Q: What does r2SCAN+rVV10 give for the neutral V$_\text{Te}$ defect (site 4 of 4) in trigonal PtSeTe (space group No. 156) (36-atom cell)?
A: The mean outward shift of the defect site's first shell of neighbours is 0.009 Å and the largest shift of a host atom is 0.072 Å.

Q: What does r2SCAN give for the neutral Ag$_\text{Pt}$ defect in rhombohedral PtAgF$_{6}$ (space group No. 148) (32-atom cell)?
A: The mean outward shift of the defect site's first shell of neighbours is 0.143 Å and the largest shift of a host atom is 0.339 Å.

Q: What does r2SCAN give for the neutral V$_\text{Nb}$ defect in tetragonal Mg$_{4}$NbPd$_{5}$ (space group No. 123) (40-atom cell)?
A: The mean outward shift of the defect site's first shell of neighbours is -0.093 Å and the largest shift of a host atom is 0.186 Å.

Q: What does r2SCAN give for a neutral Bi-on-Zr antisite in ZrPd6Bi (space group P4/mmm) (32-atom cell)?
A: The mean outward shift of the defect site's first shell of neighbours is 0.062 Å and the largest shift of a host atom is 0.069 Å.

Task: estimate the r2SCAN result for the neutral V$_\text{Sc}$ defect (site 4 of 6) in rhombohedral YSc$_{6}$InN$_{8}$ (space group No. 160) (48-atom cell).
Answer: mean outward shift of the defect site's first shell of neighbours 0.160 Å and largest shift of a host atom 0.168 Å

Task: estimate the HSE06 result for the neutral V$_\text{Th}$ defect in rhombohedral ThFeH$_{6}$ (space group No. 166) (32-atom cell).
Answer: mean outward shift of the defect site's first shell of neighbours 0.082 Å and largest shift of a host atom 1.411 Å

Task: estimate the HSE06 result for the neutral Te$_\text{Zn}$ defect (site 1 of 3) in monoclinic Cd$_{3}$Zn$_{3}$S$_{4}$Te$_{2}$ (space group No. 8) (36-atom cell).
Answer: mean outward shift of the defect site's first shell of neighbours 0.202 Å and largest shift of a host atom 0.503 Å

Task: estimate the r2SCAN result for the neutral v$_\text{Pt}$ defect in tetragonal VFePtPd (space group No. 119) (32-atom cell) (remark: doubtful).
Answer: mean outward shift of the defect site's first shell of neighbours -0.021 Å and largest shift of a host atom 0.125 Å

Task: estimate the r2SCAN result for the neutral Sc$_\text{Ga}$ defect (site 1 of 2) in tetragonal Sc$_{4}$AuGa$_{3}$ (space group No. 123) (32-atom cell).
Answer: mean outward shift of the defect site's first shell of neighbours 0.111 Å and largest shift of a host atom 0.218 Å

Q: What does r2SCAN give for a neutral Ta-on-Nb antisite (site 2 of 2) in VTaNbC3 (space group P3m1) (48-atom cell)?
A: The mean outward shift of the defect site's first shell of neighbours is -0.013 Å.

Task: estimate the HSE06 result for the neutral V$_\text{O}$ defect (site 2 of 3) in orthorhombic SrCaGa$_{4}$O$_{8}$ (space group No. 44) (28-atom cell).
Answer: mean outward shift of the defect site's first shell of neighbours -0.401 Å and largest shift of a host atom 0.431 Å

Q: What does r2SCAN give for the neutral Pt$_\text{Ca}$ defect in monoclinic SrCa$_{2}$Pt$_{8}$Pd (space group No. 12) (36-atom cell)?
A: The mean outward shift of the defect site's first shell of neighbours is -0.041 Å and the largest shift of a host atom is 0.195 Å.

Task: estimate the r2SCAN result for the neutral V$_\text{Mg}$ defect in orthorhombic Mg$_{2}$Pt$_{5}$Sb (space group No. 55) (32-atom cell).
Answer: mean outward shift of the defect site's first shell of neighbours -0.041 Å and largest shift of a host atom 0.124 Å

Q: What does PBEsol give for the neutral V$_\text{Cl}$ defect (site 1 of 2) in rhombohedral LiAg$_{2}$BiCl$_{6}$ (space group No. 146) (30-atom cell)?
A: The mean outward shift of the defect site's first shell of neighbours is -0.070 Å and the largest shift of a host atom is 0.457 Å.

Task: estimate the r2SCAN result for the neutral V_Si defect in Nb4InSiC2 (space group P-6m2, hexagonal) (32 atoms/cell).
Answer: mean outward shift of the defect site's first shell of neighbours 0.005 Å and largest shift of a host atom 0.102 Å

Task: estimate the r2SCAN result for the neutral V$_\text{Cl}$ defect in cubic ordered CsCl$_{0.75}$Br$_{0.25}$ (space group No. 221) (32-atom cell).
Answer: mean outward shift of the defect site's first shell of neighbours 0.061 Å and largest shift of a host atom 0.064 Å

Q: What does r2SCAN give for the neutral V$_\text{Mg}$ defect in tetragonal CaMg$_{4}$Au$_{2}$ (space group No. 136) (28-atom cell)?
A: The mean outward shift of the defect site's first shell of neighbours is -0.038 Å and the largest shift of a host atom is 0.263 Å.

Task: estimate the r2SCAN result for the neutral V$_\text{Pd}$ defect (site 2 of 2) in orthorhombic PtPd$_{4}$Cu$_{3}$ (space group No. 51) (32-atom cell).
Answer: mean outward shift of the defect site's first shell of neighbours -0.045 Å and largest shift of a host atom 0.109 Å

Q: What does r2SCAN give for a neutral Ce vacancy in CeOsSi3 (space group I4mm) (25-atom cell)?
A: The mean outward shift of the defect site's first shell of neighbours is -0.018 Å and the largest shift of a host atom is 0.091 Å.

Task: estimate the r2SCAN result for the neutral V$_\text{Mo}$ defect in trigonal TaMoC$_{2}$ (space group No. 164) (36-atom cell).
Answer: mean outward shift of the defect site's first shell of neighbours 0.134 Å and largest shift of a host atom 0.158 Å

Task: estimate the r2SCAN result for the neutral Zn$_\text{Ga}$ defect in hexagonal RhZn$_{2}$Ga (space group No. 194) (32-atom cell).
Answer: mean outward shift of the defect site's first shell of neighbours 0.039 Å and largest shift of a host atom 0.039 Å

Q: What does r2SCAN give for the neutral V$_\text{Al}$ defect in monoclinic ordered In$_{0.75}$Al$_{0.25}$Sb (space group No. 5) (48-atom cell)?
A: The mean outward shift of the defect site's first shell of neighbours is -0.262 Å and the largest shift of a host atom is 0.337 Å.

Task: estimate the HSE06 result for the neutral V$_\text{O}$ defect in cubic beryllium oxide (space group No. 223) (48-atom cell).
Answer: mean outward shift of the defect site's first shell of neighbours -0.043 Å and largest shift of a host atom 0.070 Å

Task: estimate the PBEsol result for the neutral V$_\text{Ni}$ defect in tetragonal MnRh$_{4}$NiGa$_{2}$ (space group No. 123) (32-atom cell).
Answer: mean outward shift of the defect site's first shell of neighbours 0.014 Å and largest shift of a host atom 0.034 Å

Task: estimate the PBEsol result for a neutral O vacancy (site 5 of 5) in TaVO5 (space group Pmc21) (28-atom cell).
Answer: mean outward shift of the defect site's first shell of neighbours 0.445 Å and largest shift of a host atom 0.512 Å

Task: estimate the r2SCAN result for the neutral V$_\text{Ge}$ defect in tetragonal AgInGeO$_{4}$ (space group No. 82) (28-atom cell).
Answer: mean outward shift of the defect site's first shell of neighbours 0.163 Å and largest shift of a host atom 0.949 Å

Q: What does PBEsol give for the neutral V$_\text{Si}$ defect (site 3 of 4) in monoclinic Sn$_{4}$Si$_{4}$CGe$_{7}$ (space group No. 6) (32-atom cell)?
A: The mean outward shift of the defect site's first shell of neighbours is -0.499 Å and the largest shift of a host atom is 1.731 Å.

Q: What does r2SCAN give for a neutral P vacancy (site 1 of 3) in In3P2As (space group C2) (36-atom cell)?
A: The mean outward shift of the defect site's first shell of neighbours is -0.273 Å and the largest shift of a host atom is 0.418 Å.

Task: estimate the r2SCAN result for the neutral V$_\text{Ta}$ defect (site 1 of 3) in tetragonal Ta$_{5}$Mo (space group No. 123) (24-atom cell).
Answer: mean outward shift of the defect site's first shell of neighbours -0.072 Å and largest shift of a host atom 0.088 Å

Q: What does r2SCAN give for the neutral V$_\text{Al}$ defect (site 2 of 4) in orthorhombic Ti$_{2}$TaAl$_{9}$ (space group No. 69) (36-atom cell)?
A: The mean outward shift of the defect site's first shell of neighbours is -0.037 Å and the largest shift of a host atom is 0.141 Å.

Task: estimate the r2SCAN result for a neutral Pt-on-Pd antisite (site 1 of 7) in PtPd14Cu (space group Amm2) (48-atom cell).
Answer: mean outward shift of the defect site's first shell of neighbours -0.002 Å and largest shift of a host atom 0.008 Å

Q: What does r2SCAN give for a neutral Mo vacancy in HfMoN (space group P3m1) (27-atom cell)?
A: The mean outward shift of the defect site's first shell of neighbours is 0.133 Å and the largest shift of a host atom is 0.136 Å.